formula & space group & system & method & remark & result \\
\hline
La2H2Cl3I & No. 156 & Br atom occupying a Cl lattice site (BrCl) (site 2 of 3), 1 out of 12 & LDA & doubtful: it includes the strain energy of another functional's geometry & substitution energy 0.23 eV \\
SnPb2S3 & - & (100) film, ~8 Å thick ({110} of the parent cubic lattice), outermost Pb replaced by Hg & r2SCAN+rVV10 & - & IP 5.16 eV \\
TlAuBr4 & No. 12 & sheet, 4 monolayers & HISS+SOC & - & electron affinity (EA) 5.68 eV \\
CoIrTi4 & No. 123 & (110) facet, t_film = 8.5 Å & r2SCAN & - & near-Fermi-level density of states (DOS, window half-width ≈ 0.2 eV) 0.802 states/eV per atom; spin polarization around the Fermi energy 7.71 %; largest on-site spin moment 1.377 μB \\